First-principles data

formula	symmetry	system	method	remark	result	experiment
Sc2CF2	-	neutral Sc vacancy in a sheet, 35-atom cell	HSE	doubtful	electron work function 5.84 eV	-
Rb5NaO2Te	P4/mmm	neutral vacancy on the Na sublattice (V_Na), 36 atoms per supercell, pure elements as reference	SevenNet-l3i5 (machine-learned potential)	-	defect formation energy 1.86 eV	-
TlFeBr3	Pnma	(001) surface plane, 15.1 Å thick layer	r2SCAN+rVV10	doubtful: it includes the strain energy of another functional's geometry	surface energy σ 0.22 J/m2	-
Ca5MgS6	C2/m	-	HSE	-	lattice constant a 6.885 Å; cell length b 11.93 Å; cell length c 6.882 Å; density 2.599 g/cm3; average nearest-neighbour interatomic distance 2.756 Å; cell angle beta (conventional cell) 109.5 °	-
zircon-type HfSiO4	-	Sn-on-Si substitution (Sn_Si), 1 out of 8	r2SCAN+D3(BJ)-ATM	-	computed widest band gap in the vicinity of the Fermi level 5.027 eV; computed E_LUMO − E_HOMO 5.027 eV	undoped HfSiO4 (amorphous): band gap 6.0 eV
Ca3Ga4Al2	C2/m	neutral vacancy on the Ga sublattice (V_Ga) (4-fold site), 27 atoms per supercell, pure elements as reference	GGA-PBEsol	-	defect formation energy 1.53 eV	-
YAgSe2	P-3m1	-	GGA-PBEsol	-	Debye temperature (elastic) 218.9 K	-
TaMn5Al4	P4/mmm	Cu substituting for Mn (site 2 of 3), 1 in 20	GGA-PBEsol	-	average DOS within approximately ±0.4 eV of the Fermi level 0.848 states/eV per atom; spin polarization around the Fermi energy -59.40 %; net μ_spin per cell 27.08 μB; maximum spin magnetic moment on a single atom 2.221 μB	-
Hf2CSe	P63/mmc	neutral Hf vacancy, 32-atom cell	AM05	-	average DOS within approximately ±0.4 eV of the Fermi level 0.229 states/eV per atom	-
Ca5Ir3O12	P-62m	Sr-on-Ca substitution (Sr_Ca) (6-fold site), 1 out of 10	r²SCAN	-	substitution energy 0.30 eV	-
TaSn3S6Se2	-	neutral vacancy on the S sublattice (V_S) (site 3 of 6) in a sheet, 36-site supercell	GGA-PBEsol	-	average DOS within approximately ±0.4 eV of the Fermi level 0.250 states/eV per atom	-
Ca2ZnO3	Immm	neutral O vacancy (site 2 of 2), 30-atom cell	PBEsol+D3(BJ)	-	computed widest band gap in the vicinity of the Fermi level 1.821 eV; computed E_LUMO − E_HOMO 1.821 eV	-
CuClI	P-1	-	PBEsol+D3(BJ)	doubtful: it includes the strain energy of another functional's geometry	E_f -0.49 eV/atom	-
PdCu2	I4/mmm	(001) surface plane, 17.8 Å thick layer	HSE	doubtful: it includes the strain energy of another functional's geometry	surface energy σ 1.44 J/m2	-
Pd4Au2Ag	P1	neutral vacancy on the Ag sublattice (V_Ag) (next to 2 Ag, 2 Au and 8 Pd), 28-site supercell	HSE	-	average DOS within approximately ±0.4 eV of the Fermi level 0.706 states/eV per atom	-
Ru2NiAgAl6	Amm2	-	HSE	-	average DOS within approximately ±0.4 eV of the Fermi level 0.129 states/eV per atom	-
SrV3O8	C2/m	(110) surface, 9.3 Å film	GGA-PBEsol	-	ionisation energy 4.97 eV	-
LuMn6Sn6	P6/mmm	Sb-on-Sn substitution (Sb_Sn) (site 2 of 3), 1 out of 18	r2SCAN+rVV10	doubtful: it includes the strain energy of another functional's geometry	substitution energy 0.02 eV	-
ScHfGa6	P4/mmm	neutral vacancy on the Ga sublattice (V_Ga) (next to 8 Ga, 2 Hf and 2 Sc), 32-site supercell	r²SCAN	doubtful	average DOS within approximately ±0.4 eV of the Fermi level 0.303 states/eV per atom	-
CaPd4Sn2	I4/mcm	(101) surface plane, 8.7 Å thick layer	PET-OMat-S (machine-learned potential)	-	surface energy σ 0.96 J/m2	-
Ga3Al2P2As3	C2	-	LDA	-	computed widest band gap in the vicinity of the Fermi level 1.351 eV; computed E_LUMO − E_HOMO 1.351 eV	-
Ge2C	I4_1/amd	neutral O at an interstitial site (O_i), 30-site supercell	vdW-DF-cx	-	average DOS within approximately ±0.4 eV of the Fermi level 0.107 states/eV per atom	-
NiHgF6	R-3	neutral Li at an interstitial site (Li_i), 32-site supercell	r²SCAN	-	computed widest band gap in the vicinity of the Fermi level 1.234 eV; computed E_LUMO − E_HOMO 0.020 eV	-
WTlOBr4	C2/m	neutral vacancy on the Br sublattice (V_Br) (site 1 of 2), 28-site supercell	r2SCAN+rVV10	-	mean outward NN displacement Δr around the defect 0.369 Å; largest host-atom relaxation distance 0.370 Å	-
Ag3TaSSe3	R3m	-	GGA-PBEsol	-	atomic volume 27.9 Å³/atom	-
B2 CoGa	Pm-3m	-	LDA	-	average DOS within approximately ±0.4 eV of the Fermi level 0.630 states/eV per atom	-
Fe5NiAl6	Cmmm	(010) surface plane, 6.0 Å thick layer	MS-PBEl	-	average DOS within approximately ±0.2 eV of the Fermi level 0.611 states/eV per atom; spin polarization around the Fermi energy -33.52 %; maximum spin magnetic moment on a single atom 2.089 μB	-
Ni8Te	I4/mmm	(001) surface, 7.2 Å film	vdW-DF2	-	computed Eg 0.00 eV	-
CoPdAs6	C2/m	(100) surface plane, 8.4 Å thick layer	r²SCAN	-	average DOS within approximately ±0.2 eV of the Fermi level 0.227 states/eV per atom	-
LaRu2NiGa4	R-3m	(10-10) surface plane, 3.6 Å thick layer	HSE	-	electron work function 3.70 eV	-
Sc3Co2Ga	P4/mmm	Ni substituting for Co, 1 in 8	GGA-PBEsol	-	lattice constant a 3.139 Å; cell length c 9.639 Å; average bond length at the dopant site (8 nearest neighbors) 2.697 Å; ΔV_atom/V_atom 0.265 %	-
PdCu4Ni2	P-1	-	r²SCAN	-	atomic volume 11.7 Å³/atom	-